Calculated properties

compound  system  method  remark  peak absorption cross section at the oxygen K edge (1st peak out of 2) [Mb]  O K-edge XAS peak cross-section (peak 2 of 2) [Mb]
amorphous In-Ga-Zn oxide (In:Ga:Zn = 2:3:1)  O atom (of a hydroxyl; neighbours Ga at 1.97 Å (which has 5 O), Ga at 1.97 Å (5 O); H at 0.974 Å; 0.97 Å from the defect) at interstitial H (charge +1; as a hydroxyl; nearest metals Ga at 2.4 Å, Ga at 2.5 Å, Ga at 2.9 Å, Ga at 2.9 Å and In at 3.4 Å), 1 eV broadening, energy scale calibrated to ZnO's measured peak  LAK with a full core hole on r2SCAN geometries  not checked against measurements; a learned potential made the glass  1.70  0.74